the bands' velocities (r2SCAN, with PBEsol's spin-orbit correction) run on tetragonal Sn3AgK (space group I4mm) finished: plasma energy in r2SCAN, with any correction for spin-orbit coupling = 4.59 eV
r2SCANh run on triclinic BiN9 (space group P-1) finished: volume = 14.2 Å³/atom
DD-r2SCANH run on orthorhombic Al2BeSiN4 (space group Pmn2_1) finished: theoretical band gap = 7.46 eV
DFT-r2SCAN run on monoclinic CdPb2TeO6 (space group C2/c) finished: density = 8.83 g/cm³, energy above competing phases = 5 meV/atom, cohesive energy = 3.88 eV/atom; vs experiment: CdPb2TeO6 (monoclinic): density 8.932 g/cm³ (calculated from X-ray cell)
DFT-r2SCAN run on hexagonal Ga2Mn3Lu3Si (space group P-62m) finished: net magnetic moment = 0.00 μB/atom
DFT-r2SCAN run on orthorhombic Rb6Si10O23 (space group Amm2) finished: theoretical band gap = 5.13 eV
Boltzmann equation in the hybrid HSE06 run on monoclinic GaZnAgSe3 (space group Cm), temperature: 300 finished: mean lattice thermal conductivity at 300 K by the Boltzmann equation in HSE06 = 2.89 W/(m K), lattice thermal conductivity in its worst direction at 300 K by the Boltzmann equation in HSE06 = 2.60 W/(m K), ratio of the best direction's lattice thermal conductivity to the worst's at 300 K by the Boltzmann equation in HSE06 = 1.28, mean width of the phonons, as a share of their frequency, at 300 K by the Boltzmann equation in HSE06 = 2.73 %, share of the lattice thermal conductivity that is tunnelling between modes at 300 K by the Boltzmann equation in HSE06 = 3.20 %
DFT-r2SCAN run on hexagonal In3CoZr5 (space group P6_3/mcm) finished: formation energy = -0.35 eV/atom